DFT results

DFT-r2SCAN predicts that DyHf4N6 in Cmcm has a modulus of rigidity of 141 GPa and a Young's modulus E of 352 GPa.

rev-vdW-DF2 gives MoTeSe in P-3m1 an atomic volume of 22.9 Å³/atom.

HSEsol gives Zn8Ge8Sb15N in #5 a total magnetic moment per atom of 0.00 Bohr magnetons per atom.

r2SCAN+rVV10 predicts that Mg2CdSe3 in C2/c has a total magnetic moment per atom of 0.00 Bohr magnetons per atom.

DFT-r2SCAN predicts that InTa7O19 in #188 has a modulus of rigidity of 47 GPa and a Young's modulus E of 131 GPa.

DFT-r2SCAN gives Fe13Ni3 in Amm2 a largest site-resolved magnetic moment of 2.92 μ_B, a saturation magnetic polarisation J_s of 2.41 T, a spin polarization ratio at the Fermi energy (absolute value) of 60 % and a FM stabilisation energy against the most favourable competing order of 79 meV per magnetic atom.

r2SCAN+rVV10 predicts that a (001)-oriented KRhCd3 surface in #74 has a specific surface energy of 0.77 J/m².

r2SCAN for the defects, against the other code's G0W0 band edges gives LiGaGe-type LiBeSb in P63mc (remark: relaxed again to a volume 9% larger than its try's) a p-type limit of E_F − E_V(G0W0) of -0.73 eV and a depth of the n-type pinning level below the G₀W₀ quasiparticle CBM of 1.10 eV.

DFT-PBEsol predicts that Nb4CuSi in #124 has a theoretical energy gap of 0.00 eV.

DFT-r2SCAN predicts that ZrW15C16 in Fmm2 has an atomic volume of 10.6 Å³/atom.

DFT-HSE06 gives Ba4Nb2O9 in #150 a theoretical smallest direct band-gap energy E_g,dir of 5.24 eV and a theoretical E_g (with SOC) of 5.18 eV.

DFT-r2SCAN gives Gd7Sc8RhO16 in C2/m a calculated density of 5.53 g cm⁻³, an energy relative to the most stable decomposition products of 405 meV/atom, an atomization energy per atom of 6.32 eV/atom and a N(E_F) of 0.18 per eV per atom.

DFT-r2SCAN predicts that iseite (Mn2Mo3O8) has a min. optical phonon freq. (Γ point) of 60 cm^-1.

DFT-r2SCAN predicts that ErNi6Ge4 in P-6m2 (remark: 4f moments left out) has a total magnetic moment per atom of 0.00 Bohr magnetons per atom.

r2SCANh predicts that Ba16HfZr12Ti3O48 in I4mm has an atomic volume of 14.3 Å³/atom.

DFT-r2SCAN gives Ca3ZnAl4O10 in Pca21 a calculated density of 3.28 g cm⁻³, an energy relative to the most stable decomposition products of 9 meV/atom and an atomization energy per atom of 5.93 eV/atom.